Simulation summary

Q: What does MACE-MPA-0 (machine-learned potential) give for Ag substituting for Cu (AgCu) (site 2 of 2) in Cu2I3 (Cc) (1/12 substitution)?
A: The energy of substitution is 0.02 eV.

Q: What does r2SCAN give for Zr substituting for Lu (ZrLu) in LuPtAl (Pnma) (1/8 substitution)?
A: The energy of substitution is 0.50 eV.

Q: What does SCAN+rVV10 give for Sc substituting for In in Ni3InN (Pm-3m) (1 in 8) (remark: doubtful: it includes the strain energy of another functional's geometry)?
A: The energy of substitution is -0.98 eV.

Task: estimate the PBEsol result for In substituting for Cd (InCd) (site 1 of 5) in Cd5ZnSe6 (P1) (1/10 substitution).
Answer: energy of substitution 0.82 eV

Q: What does HSE06 give for Pt substituting for Rh (PtRh) in Hf3Rh2In3 (P-62m) (1/6 substitution)?
A: The energy of substitution is -0.29 eV.

Task: estimate the MACE-MPA-0 (machine-learned potential) result for Sn substituting for Pd (SnPd) in B2 PdAl (1/16 substitution).
Answer: energy of substitution 3.16 eV

Q: What does optB88-vdW give for Ru substituting for Ta (RuTa) in 2H-tantalum(IV) selenide (P63/mmc) (1/8 substitution) (remark: doubtful: it includes the strain energy of another functional's geometry)?
A: The energy of substitution is 0.66 eV.

Q: What does r2SCAN give for Lu substituting for Sc (LuSc) (4-fold site) in Sc5Si2Sb (Fmmm) (1/20 substitution)?
A: The energy of substitution is 0.27 eV.

Q: What does LDA give for Mg substituting for Cd (MgCd) in orthorhombic cadmium diphosphide (1/8 substitution) (remark: doubtful: it includes the strain energy of another functional's geometry)?
A: The energy of substitution is -0.82 eV.

Task: estimate the r2SCAN+rVV10 result for Au substituting for V in VIr3 (Pm-3m) (1 in 8).
Answer: energy of substitution 3.56 eV

Q: What does PET-OMat-S (machine-learned potential) give for Sn substituting for Mg (SnMg) (next to 6 Mg and 8 Sc) in Mg5Sc6Al (Cmmm) (1/15 substitution)?
A: The energy of substitution is -1.65 eV.

Q: What does r2SCAN give for Hg substituting for Ga (HgGa) (site 1 of 3) in Ca4MgGa3 (P4/mmm) (1/12 substitution)?
A: The energy of substitution is -0.22 eV.

Q: What does HSE06 give for Mo substituting for Nb (Mo_Nb) in Hf2Nb2VC5 (R-3m) (1/8 substitution) (remark: doubtful: it includes the strain energy of another functional's geometry)?
A: The energy of substitution is 1.53 eV.

Task: estimate the PBEsol result for Ge substituting for Al in AgAlSSe (I212121) (1 in 8).
Answer: energy of substitution 2.48 eV

Q: What does r2SCAN+D3(BJ)-ATM give for Cl substituting for O (site 1 of 2) in Ca2VO3 (Immm) (1 in 24)?
A: The energy of substitution is 5.09 eV.

Task: estimate the r2SCAN result for Si substituting for Ga (SiGa) in InGaAl2P4 (Pmm2) (1/4 substitution).
Answer: energy of substitution 1.70 eV

Q: What does r2SCAN give for Au substituting for Ir (AuIr) (next to 4 In and 8 Ir) in Ir6InAl (P4/mmm) (1/24 substitution)?
A: The energy of substitution is 0.14 eV.

Q: What does r2SCAN give for S substituting for N (SN) (site 5 of 5) in Sc3In3Ga2N8 (C2/m) (1/24 substitution)?
A: The energy of substitution is 1.37 eV.

Q: What does HSE06 give for S substituting for O (S_O) (site 3 of 6) in BaV3O8 (P21/m) (1/32 substitution)?
A: The energy of substitution is 3.79 eV.

Q: What does PBEsol give for Cu substituting for Co in CoPt3 (Pm-3m) (1 in 8)?
A: The energy of substitution is -0.37 eV.

Task: estimate the PBEsol result for Au substituting for Li in LiNbO2 (P63/mmc) (1 in 8).
Answer: energy of substitution 6.94 eV

Q: What does BEEF-vdW give for Y substituting for Sr in SrAuP (P213) (1 in 8)?
A: The energy of substitution is 0.39 eV.

Task: estimate the PET-OMat-S (machine-learned potential) result for Ag substituting for Be in BeHgS2 (I-42d) (1 in 8).
Answer: energy of substitution 2.64 eV

Q: What does SevenNet-0+D3(BJ) (machine-learned potential) give for Ag substituting for Mg (AgMg) in rock-salt magnesia (1/16 substitution)?
A: The energy of substitution is 6.23 eV.